DFT results

When K2CaCd2Te4 (C2/m, #12) is calculated with hybrid DFT (HSE06), the calculated band gap is 2.10 eV.
When Ag5Pd3Al (Imm2) (-1.2% biaxial strain in the (010) plane) is calculated with DFT (r2SCAN), the calculated band gap is 0.00 eV.
We ran AM05 on CaPt2ZnGa (P4/nmm) and found that its calculated band gap is 0.00 eV.
We ran HISS on Ru6Cu2IrCo6 (Cm, #8) (remark: not the ground state) and found that its calculated band gap is 0.00 eV.
We ran r²SCAN-L on LaRhSi2 (Cmcm, #63) (uniaxial strain ε = +1% along [010]) and found that its calculated band gap is 0.00 eV. In the lab, unstrained LaRhSi2 (oC16 (CeNiSi2 type), Cmcm) shows a band gap of 0 eV (a metal, no gap).
When Ta2CrFeRu2 (C2/m) is calculated with r²SCAN+rVV10 (remark: doubtful), the calculated band gap is 0.00 eV.
We ran DFT-PBEsol on In3BP3As (Amm2, #38) and found that its calculated band gap is 0.00 eV.
When alpha-cristobalite silica (P41212, #92) is calculated with sX-LDA, the calculated band gap is 7.10 eV. Experimentally, SiO2 (amorphous, fused silica) has a band gap of 9.0 eV (298 K).
We ran hybrid DFT (HSE06) on NiPd3Au2Sn8 (Pm) and found that its calculated band gap is 0.00 eV.
When Na2ZnSiSe4 (I-4) is calculated with MS2, the calculated band gap is 2.89 eV.
When PbMgSeTe (Pmn21) is calculated with DFT-PBEsol, the calculated band gap is 0.94 eV.
When Hf2Mn3Ga (R-3m) (at 10 GPa) is calculated with r²SCAN-L, the calculated band gap is 0.00 eV.
When Nb2InO6 (C2/m, #12) (P = 4 GPa) is calculated with DFT-PBEsol, the calculated band gap is 0.00 eV.
When Sr5TaSb3O15 (P3m1, #156) is calculated with DFT (r2SCAN), the calculated band gap is 1.86 eV.
When Ba4AgP (P2/m, #10) is calculated with SG4, the calculated band gap is 0.00 eV.
When TiRhCoGa (I-4m2) is calculated with hybrid DFT (HSE06), the calculated band gap is 0.00 eV.